formula & symmetry & method & electron effective mass [m_e] \\
\hline
rhombohedral Al2 As4 Ga3 P1 & No. 160 & WC & 0.09 \\
monoclinic Au1 Cl2 Cs1 I1 Rb3 & No. 6 & vdW-DF-cx & 0.69 \\
cubic Ba2 Cr1 Mg1 O6 & No. 225 & PBEsol & 0.99 \\
monoclinic Cl1 Li1 O2 & No. 15 & GAM & 0.86 \\